Computed values

With ωB97X-D3(BJ), we obtain for the vapor-phase oxidative addition (OA) step RhCl(PF3) + PH3 → RhH(PH2)Cl(PF3) a Hirshfeld partial charge on the Rh atom of the first reactant of 0.35 e, a length of the reacting P–H bond in the second reactant of 1.42 Å, a Mayer bond index for the P-H bond that reacts in the second reactant of 0.98 and a Hirshfeld partial charge on the P atom of the second reactant of 0.02 e.